Calculated properties

HSE06 run on Ra2ScSbO6 (Fm-3m), Se substituting for O, 4.17% Se finished: calculated largest spacing between adjacent energy levels near the Fermi level = 3.773 eV, calculated E_gap (HOMO-LUMO) = 3.773 eV
PET-OMAD-S (machine-learned potential) run on rhombohedral SnGe4S2Te3 (R3m, #160) finished: formation energy per atom = -0.18 eV per atom
PBEsol run on hexagonal La3Pd2CuIn3 (P-62m, #189) finished: lowest optical-branch frequency at the BZ center (negative for an imaginary mode) = 79.29 cm^-1
r2SCAN run on Fe2O3 (R-3c), Be substituting for Fe, 12.5% Be finished: DOS near EF (about ±0.4 eV) = 0.285 states/eV per atom, spin polarization near the Fermi level = -81.98 %, net spin magnetic moment per cell = 28 μB, max. atomic spin moment ms = 4.128 μB
r2SCAN run on cubic TiRuNiAl (F-43m, #216), Cu dopant on a Ni site (CuNi), 1 out of 8 finished: a-axis lattice constant = 5.968 angstrom, avg. dopant–NN distance (8 neighbors) = 2.589 angstrom, change in average atomic volume = 0.449 %
vdW-DF2 run on tetragonal V2Ir9Zn (P4/mmm, #123), Ti dopant on a vanadium site (Ti_V), 1 out of 8 finished: DOS near EF (about ±0.4 eV) = 0.800 states/eV per atom
MS-B86bl run on tetragonal ordered Si0.5Ge0.5 (P4_122, #91), neutral Si-on-Ge antisite defect (SiGe), in the silicon-rich limit, using a cell of 64 atoms (remark: doubtful: it includes the strain energy of another functional's geometry) finished: E_f = 0.02 eV
r2SCAN run on monoclinic AuCu6Sn5 (Pm, #6) finished: a-axis lattice constant = 4.098 angstrom, b-axis lattice constant = 5.047 angstrom, lattice parameter c = 10.68 angstrom
BLYP run on hexagonal indium (P6_3/m, #176), (11-20)-oriented surface, 8.8 Å thick film (remark: doubtful: it includes the strain energy of another functional's geometry) finished: E_surf = 0.06 J m-2 [experiment: In (I4/mmm): mean surface energy = 0.63 J/m² (generally measured just below melting point)]
r2SCAN+rVV10 run on rhombohedral CsRb3Sc4S8 (R3m, #160) finished: electron effective mass m* = 0.74 m0
r2SCAN run on orthorhombic Cu21Si2Ge (Immm, #71) finished: mean atomic volume = 11.6 Å³ per atom
HSE06 run on NiPS (Pca21), (010) surface, 11.0 Å film finished: electron work function = 5.23 eV
HSE06 run on rhombohedral Cd7S4Se2Te (R3m, #160), neutral Se vacancy (VSe) (site 2 of 2), relative to the pure elements, supercell of 42 atoms finished: E_f = 3.10 eV
PBEsol run on monoclinic Fe8Al2Si (C2/m, #12), (001)-oriented surface, 10.6 Å thick film finished: DOS near EF (about ±0.2 eV) = 1.036 states/eV per atom, spin polarization near the Fermi level = -2.12 %, max. atomic spin moment ms = 2.528 μB
r2SCAN run on tetragonal Fe5PtPd4 (P4/mmm, #123), (110)-oriented surface, 7.6 Å thick film finished: DOS near EF (about ±0.2 eV) = 0.693 states/eV per atom, spin polarization near the Fermi level = -67.18 %, max. atomic spin moment ms = 3.401 μB
r2SCAN run on triclinic Sc6SbAs3S2 (P-1, #2), neutral As-on-Sc antisite defect (AsSc) (next to 3 As and 3 S), relative to the pure elements, supercell of 36 atoms finished: E_f = 4.38 eV